Calculated properties

HfO2 (space group Pca21), Sr on Hf's site next to interstitial H, charge 0, spin 1/2, about C1 symmetry, nucleus: O with 1 O at 2.06 Å, 2 Hf at 2.08 to 2.09 Å and 1 Sr at 2.32 Å, with the most spin
functional: r2SCAN on HSE06 geometries
remark: this charge is never the stable one; the electron may be partly the host's own
¹⁷O quadrupolar coupling constant C<sub>Q</sub>: -8.95 MHz
Voronoi atomic spin population ρ: 0.559 electrons